Computed values

According to HSE, Se_As in As2SeS2 (P21/c, #14) (site 4e at 0.05 0.13 0.28) has a (+/0) level relative to the valence band maximum of 1.07 eV, a (+/0) level's depth below the conduction band minimum of 0.73 eV, a (0/-) level relative to the valence band maximum of 1.07 eV and a (0/-) level's depth below the conduction band minimum of 0.72 eV.
According to r²SCAN, Be_Al in alpha-aluminium oxide has a (2+/+) level relative to the valence band maximum of -0.24 eV, a (+/0) level relative to the valence band maximum of 0.20 eV and a (0/-) level relative to the valence band maximum of 0.55 eV.
At the r2SCAN with HSE06 band edges level, H_i in PX-phase lead titanium oxide (remark: further charges may be stable) shows a (+/-) level relative to the valence band maximum of 2.97 eV and a (+/-) level's depth below the conduction band minimum of 0.55 eV.
At the HSE level, Se vacancy in Li2In2SiSe6 (Cc) (site 4a at 0.2 0.26 0.06) (remark: further charges may be stable) shows a (2+/0) level relative to the valence band maximum of 0.90 eV and a (2+/0) level's depth below the conduction band minimum of 1.55 eV.